DFT results

According to r²SCAN+rVV10, the band of the antisymmetric Hf-Cl stretch of Cl bonded to Hf (mixed with the torsion of OH bonded to Si; one mode per cell) at the reacting site before the step O-HfCl3* + H → O-HfCl2* + HCl (earlier: HfCl4 binds at O-H and loses Cl as HCl) on α-cristobalite SiO2(101) with 4.9 single silanols per nm² (1.6 nm² cell) (remark: less sure, as it couples to atoms that were held) has a relative contribution of the named vibration to the band of 63 %.